When a silicon self-interstitial (Si(i)) in lanthanum disilicide (LaSi2) in I41/amd, #141 is calculated with r2SCAN + transition-state theory with r2SCAN vibrations (remark: this method missed its lab check on diffusion in compounds; a lower path may exist), the log10 of the basal-plane defect diffusion coefficient in cm²/s at 300 °C is -7.2.